## Pb₃CdTeS₃ (Pmmm)
r²SCAN results
remark: doubtful: the cell and its end members may not have kept one structure
energy of mixing from Pb3CdS4 and Pb3CdTe4 in the Pmmm structure: 68.10 meV/atom

## Pb₃CdTe₃S (Pmmm)
SevenNet-l3i5 (machine-learned potential) results
remark: doubtful: the cell and its end members may not have kept one structure
energy of mixing from Pb3CdS4 and Pb3CdTe4 in the Pmmm structure: 8.574 meV/atom